[r²SCAN+rVV10] Ga4Al2N3P3 [P2, monoclinic], neutral N vacancy defect (Vac_N) (next to 2 Al and 2 Ga), 24-site supercell, all Δμ = 0 relative to the elemental phases: defect formation enthalpy ΔHf = 2.91 eV
[RPA@r²SCAN] NaLiTi2Ir2Sn2 [P-4m2, tetragonal]: alloy formation enthalpy from the F-43m parent compounds LiTiIrSn and NaTiIrSn = 10.10 meV atom⁻¹
[DFT-r2SCAN] V2MoSi [Ama2, orthorhombic]: E_f = -0.52 eV atom⁻¹
[PBEsol+DMFT] CoS26 [P1, triclinic]: max. long-lived d moment (PM state) = 1.165 Bohr magnetons, largest unscreened (instantaneous) d-shell local moment = 1.541 Bohr magnetons
[DFT-r2SCAN] cubic inverse perovskite Ca3SiO, neutral native Si interstitial (Si_i), 40 atoms per supercell: maximum host-atom displacement = 1.162 angstrom
[HISS+SOC] In2Ga4As5Sb [C2], P substituting for As (site 1 of 3), 1 in 10: calculated largest gap near EF = 0.988 eV, calculated HOMO-LUMO gap = 0.988 eV
[DFT-HSE06] BaIrP [P213], neutral Ir vacancy, 48-atom cell, from the pure elements (remark: doubtful: it includes the strain energy of another functional's geometry): defect formation enthalpy ΔHf = 1.53 eV
[DFT (LDA)] Rb2LiCrBr6 [P-3m1, trigonal], (10-10) surface, 18.9-Å-thick slab: calculated E_gap = 1.30 eV
[DFT-PBEsol] LaYAgZn [F-43m, cubic], (110) surface, 12.9-Å-thick slab: average DOS within approximately ±0.2 eV of the Fermi level = 1.073 states/eV per atom
[DFT-r2SCAN] Ba3GaO5 [I4/mcm, tetragonal], N replacing O (N_O) (14-fold site), 1 of 20 replaced: average DOS within approximately ±0.4 eV of the Fermi level = 0.942 states/eV per atom
[DD-RSH-CAM] ordered Sr0.25Ca0.75O [Pm-3m, cubic], Lu replacing Sr (Lu_Sr), 1 of 4 replaced (remark: doubtful): net magnetic moment of the simulation cell (spin only) = 0.000 Bohr magnetons, largest on-site spin moment = 0.000 Bohr magnetons
[DFT-PBEsol] ordered Cs1.5Rb1.5Bi [P3m1, trigonal], (11-20) surface, 6.4-Å-thick slab: ionization potential (IP) = 1.96 eV
[DFT-HSE06] Li2GeZrSe4 [P2/m, monoclinic], P replacing Se (P_Se) (next to 2 Ge, 3 Li and 1 Zr), 12.5% P doping: calculated HOMO-LUMO gap = 0.000 eV
[DFT (LDA)] In5N2P3 [Cm], neutral P vacancy (site 3 of 3), 30-atom cell, from the pure elements (remark: doubtful: it includes the strain energy of another functional's geometry): defect formation enthalpy ΔHf = 2.02 eV
[DFT-PBEsol] Ag2CuPSe4 [C2]: atomic volume = 22.7 A^3/atom
[DFT-PBEsol] RbCrI3 [C2/m, monoclinic], (100) surface, 20.4-Å-thick slab: surface formation energy = 0.09 J/m^2
[DFT-HSE06] InGa2As2Sb [Cm, monoclinic], neutral Ga vacancy defect (Vac_Ga) (next to 3 As and 1 Sb), 36-site supercell, all Δμ = 0 relative to the elemental phases (remark: doubtful: it includes the strain energy of another functional's geometry): defect formation enthalpy ΔHf = 3.78 eV
[DFT-r2SCAN] AuGaSe2 [P4_2/m, tetragonal], I replacing Se (I_Se), 1 of 16 replaced: net magnetic moment of the simulation cell (spin only) = 1 Bohr magnetons, largest on-site spin moment = 0.142 Bohr magnetons
[MS-PBEl] TiTa2NbMo4 [R-3m, rhombohedral], neutral Ti antisite on the Ta site (Ti_Ta), 32 atoms per supercell: average DOS within approximately ±0.4 eV of the Fermi level = 1.038 states/eV per atom
[r²SCAN+rVV10] BaInCrF6 [P3m1, trigonal]: largest on-site spin moment = 2.536 Bohr magnetons
[DFT-PBEsol] Nb11Mo [C2/m]: average DOS within approximately ±0.4 eV of the Fermi level = 1.306 states/eV per atom
[DFT-r2SCAN] K2NbCl2Br4 [C2/m, monoclinic], (001) surface, 11.8-Å-thick slab: E_vac − EF = 4.24 eV
[DFT-PBEsol] Pt4Ag [C2/m, monoclinic], (001) surface, 6.0-Å-thick slab: calculated E_gap = 0.00 eV
[DFT-r2SCAN] Nb4Cr4CN3 [Amm2, orthorhombic], neutral native C interstitial (C_i), 24-site supercell, all Δμ = 0 relative to the elemental phases: defect formation enthalpy ΔHf = 0.95 eV